According to HISS, N_O+H near the a-SiO2/a-InGaZnO4 interface (model 2) (a-InGaZnO4 side of interface 1, d = 6.4 Å) (remark: one site in one model; a metastable level in HSE06; the glass itself may hold the carrier; the defect moves or rebonds away from this site; an unsure charge correction; its depth differs with its charge; the same calculation in HSE06 missed its lab check) has a transition level above valence band of amorphous InGaZnO4 (+4/+2) of 2.62 eV.
According to HISS, an O vacancy with 2 N in place of 2 O beside it near the interface of amorphous Al2O3 on amorphous InGaZnO4 (0.2 Å into the amorphous InGaZnO4 from interface 1) (remark: one site in one model; involves a charge at which two N have bonded as N2 or its anion; the defect moves or rebonds away from this site; includes a wider rearrangement of the stack; an unsure charge correction; the same calculation in HSE06 missed its lab check) has a transition level above valence band of amorphous InGaZnO4 (+3/0) of 3.27 eV.